r2SCAN+SOC predicts that Rb₂SnBr₃Cl (No. 71) has a valence spin splitting of 0.00 meV, a valence spin splitting coefficient α of 0.00 eV Å, a conduction spin splitting of 0.00 meV and a conduction spin splitting coefficient α of 0.00 eV Å.
r2SCAN+SOC gives wülfingite (Zn(OH)₂) a valence spin splitting of 0.00 meV and a conduction spin splitting of 0.00 meV.
r2SCAN+SOC gives CsSi(P2O7)F (P21) a valence spin splitting of 0.00 meV and a conduction spin splitting of 0.00 meV.
r2SCAN+SOC gives CuMg₂AlSe₄ (No. 121) a valence spin splitting of 9 meV, a valence spin splitting coefficient α of 0.13 eV Å and a conduction spin splitting of 0.00 meV.
r2SCAN+SOC predicts that Cs₂HgBrCl₃ (No. 71) has a valence spin splitting of 0.00 meV, a valence spin splitting coefficient α of 0.00 eV Å, a conduction spin splitting of 0.00 meV and a conduction spin splitting coefficient α of 0.00 eV Å.
r2SCAN+SOC gives Ag₄SiO₄ (No. 86) a valence spin splitting of 0.00 meV, a valence spin splitting coefficient α of 0.00 eV Å, a conduction spin splitting of 0.00 meV and a conduction spin splitting coefficient α of 0.00 eV Å.
r2SCAN+SOC gives AgSiF5 (C2/c) a valence spin splitting of 0.00 meV, a valence spin splitting coefficient α of 0.00 eV Å, a conduction spin splitting of 0.00 meV and a conduction spin splitting coefficient α of 0.00 eV Å.
r2SCAN+SOC gives ScInF₆ (No. 148) a valence spin splitting of 0.00 meV, a valence spin splitting coefficient α of 0.00 eV Å, a conduction spin splitting of 0.00 meV and a conduction spin splitting coefficient α of 0.00 eV Å.
r2SCAN+SOC gives Rb₂CuAuS₂ (No. 12) a valence spin splitting of 0.00 meV, a valence spin splitting coefficient α of 0.00 eV Å, a conduction spin splitting of 0.00 meV and a conduction spin splitting coefficient α of 0.00 eV Å.
r2SCAN+SOC gives Cs₃Y₂BiSe₆ (No. 12) a valence spin splitting of 0.00 meV, a valence spin splitting coefficient α of 0.00 eV Å, a conduction spin splitting of 0.00 meV and a conduction spin splitting coefficient α of 0.00 eV Å.
r2SCAN+SOC gives BiScO4 (Cmmm) a valence spin splitting of 0.00 meV, a valence spin splitting coefficient α of 0.00 eV Å, a conduction spin splitting of 0.00 meV and a conduction spin splitting coefficient α of 0.00 eV Å.
r2SCAN+SOC gives NaAcSe₂ (No. 141) a valence spin splitting of 0.00 meV, a valence spin splitting coefficient α of 0.00 eV Å, a conduction spin splitting of 0.00 meV and a conduction spin splitting coefficient α of 0.00 eV Å.